formula  space group  theory  volume [Å³ per atom]
Ti7V2Sn2C8  R-3m  r²SCAN  12
ScGe2  No. 63  r²SCAN+rVV10  18